GGA-PBEsol predicts that In2GaP2As (Cm, #8) has an average volume per atom of 24.4 Å^3/atom.
GGA-PBEsol gives PbSn2ZnSe2S2 (P1, #1) an average volume per atom of 25.6 Å^3/atom.